When Ge$_{4}$S$_{3}$Se in C2/m, monoclinic is calculated with DFT (PBE), the formation energy is -0.20 eV/atom.
When Sn$_{2}$HgSeTe$_{2}$ in P3m1, trigonal is calculated with DFT (PBE), the formation energy is -0.25 eV/atom.
We ran DFT (PBE) on La$_{2}$ScAlO$_{6}$ (lanthanum scandium aluminum oxide) in I4/m, tetragonal (remark: doubtful: it includes the strain energy of another functional's geometry) and found that its formation energy is -3.34 eV/atom.
We ran DFT (PBEsol) on CaCu$_{2}$P$_{2}$ (calcium copper phosphide) in I4/mmm, tetragonal and found that its formation energy is -0.62 eV/atom.
When Y2Sc3InN6 in Cm is calculated with DFT (r2SCAN) (remark: doubtful: it includes the strain energy of another functional's geometry), the formation energy is -1.73 eV/atom.
We ran MACE-MPA-0 (machine-learned potential) on PbSrZr$_{2}$O$_{6}$ (lead strontium zirconium oxide) in P4/mmm, tetragonal and found that its formation energy is -2.95 eV/atom.
When TaMoS$_{2}$Se$_{2}$ in P3m1, trigonal is calculated with DFT-LDA (remark: doubtful: it includes the strain energy of another functional's geometry), the formation energy is -0.97 eV/atom.
When beta-quartz GeO$_{2}$ is calculated with DFT (r2SCAN), the formation energy is -1.71 eV/atom. Measurements on GeO2 (phase not stated) find a formation enthalpy of -580 kJ/mol (298 K).
When MgPb$_{4}$SSe$_{4}$ in I4mm, tetragonal is calculated with DFT-LDA, the formation energy is -0.64 eV/atom.
We ran DFT (PBEsol) on PbRuPAs in P3m1, trigonal and found that its formation energy is 0.11 eV/atom.
We ran rSCAN on InAuSb$_{2}$ (indium gold antimonide) in R3m, rhombohedral (remark: doubtful: it includes the strain energy of another functional's geometry) and found that its formation energy is 0.02 eV/atom.
We ran DFT (PBEsol) on PbAl$_{2}$ZrO$_{6}$ (lead aluminum zirconium oxide) in P4/mmm, tetragonal and found that its formation energy is -2.58 eV/atom.
We ran DFT (PBEsol) on RbNaTa2O6 in P4/mmm and found that its formation energy is -2.65 eV/atom.
When Ga$_{3}$AlP$_{2}$As$_{2}$ in Cm, monoclinic is calculated with SCAN (remark: doubtful: it includes the strain energy of another functional's geometry), the formation energy is -0.47 eV/atom.
When NbWS$_{4}$ (niobium tungsten sulfide) in P$\bar{6}$m2, hexagonal is calculated with rev-vdW-DF2, the formation energy is -1.08 eV/atom.
We ran PET-OMat-S (machine-learned potential) on Co$_{2}$PdNiGe$_{4}$ (cobalt palladium nickel germanide) in Pm, monoclinic and found that its formation energy is -0.29 eV/atom.